hybrid DFT (HSE06) gives Al3B2P3As2 [R3m] (-0.75% biaxial strain in the (0001) plane) a strain normal to the (0001) plane of 0.308 %.

r2SCAN+D3(BJ) predicts that SrCdAsI [R-3m, #166] (+1% (0001) biaxial strain) has a strain normal to the (0001) plane of -0.692 %.

DFT (r2SCAN) predicts that InGa3P3Sb [R3m, #160] (-0.5% (0001) biaxial strain) has a strain normal to the (0001) plane of 0.233 %.

DFT (r2SCAN) predicts that InGaAlP3 [P3m1, #156] (+1.5% (0001) biaxial strain) has a strain normal to the (0001) plane of -0.726 %.

DFT (r2SCAN) predicts that Mg3Cd3Se2Te4 [P3m1] (-0.5% biaxial strain in the (0001) plane) has a strain normal to the (0001) plane of 0.414 %.

hybrid DFT (HSE06) predicts that Ba2SrMn2O8 [R-3m, #166] (-1.5% (0001) biaxial strain) has a strain normal to the (0001) plane of 1.076 %.

DFT (r2SCAN) gives AuBiS2 [R-3m, #166] (+0.75% (0001) biaxial strain) a strain normal to the (0001) plane of -0.513 %.

DFT (r2SCAN) predicts that MgHg3S2Te2 [R3m, #160] (-2% (0001) biaxial strain) has a strain normal to the (0001) plane of 1.762 %.